First-principles data

Cd2SbAuTe5 (P3m1), neutral Te-on-Sb antisite, 36-atom cell by PBE+D3(BJ) → mean outward relaxation of the nearest neighbours around the defect 0.049 Å, maximum host-atom displacement 0.201 Å
WMo6 (C2/m, monoclinic) by EAM (force field) → atomic volume 15.7 Å³ per atom
BaSrPb2O6 (Imm2, orthorhombic) by revPBE → ΔE_f -1.55 eV/atom
SrAg2Au3 (Cmmm) by PBE → ρ 11.25 g/cm³, average nearest-neighbour interatomic distance 2.922 Å, lattice parameter a 5.666 Å, b 9.968 Å, cell length c 4.675 Å, average distance between Ag and its 6 nearest neighbours 2.846 Å
Rb2LiRhCl6 (P-3m1, trigonal), (10-10)-oriented surface, 17.9 Å thick by r²SCAN → electron affinity χ 3.49 eV
In2Ga3N5 (Cm), neutral N vacancy (site 3 of 5), 30-atom cell, from the pure elements by PET-OMat-S (machine-learned potential) → defect formation energy 0.57 eV
IrPtSi2 (Pmc21, orthorhombic), (010)-oriented surface, 6.1 Å thick by PBE → surface energy σ 1.76 J m⁻²
zinc-blende CdTe (F-43m), Mn substituting for Cd, 1 in 16 by PBEsol → total magnetic moment per cell 5.003 μ_B, maximum local spin moment 4.147 μ_B